Calculated properties

[PBEsol] Cu3InO6 (Cmmm), Ag_Cu (4-fold site), 1-in-9 replacement: electronic density of states near the Fermi level (within about 0.4 eV) = 0.611 states/eV per atom, degree of spin polarisation around EF = -0.44 %, net μ_spin per cell = 2.136 μ_B, maximum local spin moment = 0.321 μ_B
[LDA (VWN)] MnTe2 (P-3m1), free-standing 2D crystal, 3 ML: magnetic moment = 0.99 μB/atom